{"compound": "cubic Ge", "space_group": "Fd-3m", "system": "interstitial sodium at an intrinsic stacking fault on the (111) plane, charge state +1, relative to its most stable bulk site", "method": "r2SCAN (VASP)", "remark": "not checked against measurements", "E_site at d = 1.6 Å from the fault center (next to 6 Ge) [eV]": -0.549, "E_site at d = 4.5 Å from the fault center (next to 4 Ge) [eV]": -0.017, "E_site at d = 5.3 Å from the fault center (next to 4 Ge) [eV]": -0.011, "E_site at d = 11.1 Å from the fault center (next to 4 Ge) [eV]": 0.002}
{"compound": "hexagonal SiC", "space_group": "P63mc", "system": "substitutional Sc on the Si site at the (4,1) stacking fault on the (0001) plane, 4H, Zhdanov sequence running toward the Si face, q = -1, with respect to the same defect at the bulk cubic site on the polar fault's low-energy side", "method": "r2SCAN (VASP)", "remark": "not checked against measurements; uncertain by about 0.005 eV from the potential step across the fault", "site energy at 0.3 Å from the fault center toward the cation face (cubic stacking) [eV]": 0.218, "site energy at 2.2 Å from the fault center toward the anion face (cubic stacking) [eV]": 0.302, "site energy at 2.8 Å from the fault center toward the cation face (hexagonal stacking) [eV]": 0.157, "site energy at 4.7 Å from the fault center toward the anion face (cubic stacking) [eV]": 0.089, "site energy at 10.4 Å from the fault center toward the cation face (hexagonal stacking) [eV]": 0.257}
{"compound": "cubic GaAs", "space_group": "F-43m", "system": "Si_Ga at the (111) extrinsic stacking fault, net charge +1, measured from its energy in the bulk on whichever side of the polar fault is lower in energy", "method": "r2SCAN (VASP)", "remark": "not checked against measurements; uncertain by about 0.005 eV from the potential step across the fault", "site energy at 1.2 Å from the fault center toward the anion face (cubic stacking) [eV]": -0.015, "site energy at 2.0 Å from the fault center toward the cation face (hexagonal stacking) [eV]": 0.004, "relative defect energy ΔE at a hexagonal (h) site 4.5 Å from the fault mid-plane towards the anion-polar face [eV]": 0.007, "site energy at 5.3 Å from the fault center toward the cation face (cubic stacking) [eV]": -0.015, "site energy at 8.6 Å from the fault center toward the cation face (cubic stacking) [eV]": -0.002}
{"compound": "cubic GaP", "space_group": "F-43m", "system": "Be solute atom at an Ga lattice site, coherent TB on (111),, rotation-type twin, net charge -1, vs. the equivalent bulk site on whichever side of the polar fault is lower in energy", "method": "HSE06 on r2SCAN geometries (VASP)", "remark": "not checked against measurements; uncertain by about 0.005 eV from the potential step across the fault", "relative defect energy ΔE at a hexagonal (h) site 1.2 Å from the fault mid-plane towards the anion-polar face [eV]": 0.029, "site energy at 2.0 Å from the fault center toward the cation face (cubic stacking) [eV]": 0.013, "site energy at 5.1 Å from the fault center toward the cation face (cubic stacking) [eV]": 0.001}